{"compound": "AgPtAsS2", "space_group": "Cmc2_1, orthorhombic", "method": "r²SCAN+rVV10", "G-modulus [GPa]": 22, "Young's modulus E [GPa]": 63}
{"compound": "Ba3Ta4O12", "space_group": "Im-3m, cubic", "method": "HSE06, intrinsic part, bands filled at 300 K", "spin Hall conductivity (HSE06) [ħ/e S/cm]": -60, "HSE06 intrinsic SHC for a spin current polarized along its flow direction [ħ/e S/cm]": 0}
{"compound": "SrCuGe", "space_group": "P-6m2, hexagonal", "system": "(0001) slab", "method": "r2SCAN", "surface formation energy [J m-2]": 1.07}
{"compound": "Sc2V3O8", "space_group": "C2, monoclinic", "method": "r2SCAN", "largest local moment [Bohr magnetons]": 1.34, "magnetisation μ0M [T]": 0.00, "energy gain of the FM state over the most stable alternative spin configuration [meV per magnetic atom]": -9}
{"compound": "TiSn9O20", "space_group": "C2/m, monoclinic", "method": "r²SCAN+rVV10", "bulk elastic modulus [GPa]": 215}
{"compound": "rock-salt PaC", "method": "Eliashberg theory (on r²SCAN's linear response, with PBEsol's spin-orbit correction)", "intrinsic coherence length ξ0 (r²SCAN, SOC-corrected where applicable) [nm]": 78, "r2SCAN λ⟨ω²⟩ with spin-orbit correction where applied [meV²]": 688, "Allen–Dynes logarithmic average frequency [meV]": 27.8}
{"compound": "Pr3Mg4Tl4", "space_group": "Immm, orthorhombic", "method": "r2SCAN", "mean atomic volume [Å³ per atom]": 26.6}
{"compound": "CoNiSi4", "space_group": "R-3m, rhombohedral", "method": "anisotropic Eliashberg theory in r²SCAN", "superconducting transition temperature from anisotropic Eliashberg theory in r2SCAN, including any correction for spin-orbit coupling [K]": 0.0}
{"compound": "monoclinic FeAsO4", "system": "(011) slab", "method": "r²SCAN+U", "surface formation energy [J m-2]": 0.74}
{"compound": "Al2SiSe", "space_group": "I-42d", "method": "strained cells' levels (r²SCAN, without spin-orbit coupling)", "DP constant for holes [eV]": 0.9}
{"compound": "BaCa2MgSi2O8", "space_group": "P-3, trigonal", "method": "HSE06", "calculated bandgap energy [eV]": 6.94}
{"compound": "Nb5GaB2", "space_group": "I4/mcm, tetragonal", "method": "r2SCAN", "r2SCAN λ⟨ω²⟩ with spin-orbit correction where applied [meV²]": 268, "logarithmic moment ω_log of the Eliashberg spectral function at the r2SCAN level, after any spin-orbit correction [meV]": 24.2}
{"compound": "Ga7AlN8", "space_group": "P3m1, trigonal", "method": "HSE06", "calculated bandgap energy [eV]": 3.49}
{"compound": "CaY3In4", "space_group": "R-3m, rhombohedral", "method": "r²SCAN+rVV10", "formation energy per atom [eV atom⁻¹]": -0.60}
{"compound": "Hf2PdSb3", "space_group": "P-4m2, tetragonal", "method": "PBEsol", "mean atomic volume [Å³ per atom]": 21.5}
{"compound": "wolframite-type MnMoO4", "method": "Boltzmann equation in the hybrid HSE06", "relative coherence contribution to the lattice thermal conductivity at room temperature (BTE, HSE06) [%]": 13.19, "average fractional linewidth Γ/ω at room temperature from the HSE06 phonon BTE [%]": 3.41}
{"compound": "A15 Nb3Te", "system": "(210) slab", "method": "r2SCAN", "surface formation energy [J m-2]": 1.90}
{"compound": "Tm2SnTe", "space_group": "I4_1/amd, tetragonal", "method": "r²SCAN+rVV10", "mean atomic volume [Å³ per atom]": 28.3}
{"compound": "Na2ZnSiO4", "space_group": "Pc, monoclinic", "method": "r²SCAN+rVV10", "volumetric mass density [g/cm^3]": 3.43, "signed distance to the hull of all other phases (positive above) [meV atom⁻¹]": -18, "E_coh per atom [eV atom⁻¹]": 4.88, "expt.": "density 3.4 g/cm³ (single crystal)"}
{"compound": "rock-salt TiO", "system": "gap: HSE06, wavelength: 248, period: 100, width: 30, height: 150", "method": "PBEsol, with independent particles", "optical constant n of the film at a wavelength of 248 nm": 0.93, "k_film(248 nm)": 0.14}
{"compound": "PdCu7", "space_group": "Fm-3m", "method": "r2SCAN", "magnetic moment [μB/atom]": 0.00}
{"compound": "HfVB4", "space_group": "P6/mmm", "system": "(10-12) surface", "method": "r2SCAN", "surface formation energy [J m-2]": 2.48}
{"compound": "ZnGaPS", "space_group": "R3m, rhombohedral", "system": "(11-20) slab", "method": "r²SCAN+rVV10", "ionization potential [eV]": 5.89}
{"compound": "ZrSi2O6", "space_group": "C2/c, monoclinic", "method": "HSE06", "calculated bandgap energy [eV]": 6.79}